DFT results

| Crystal | Symmetry | Theory | Heat of formation [eV atom⁻¹] |
|---|---|---|---|
| CsAlC2S6 | R-3 | SevenNet-0 (machine-learned potential) | -0.28 |
| CSi3 | Pmmn | DFT-HSE06 | 0.16 |
| CaLaIrZn | Amm2 | r2SCAN+SOC | -0.52 |
| Y5Zn | P4/mmm | DFT-r2SCAN | -0.10 |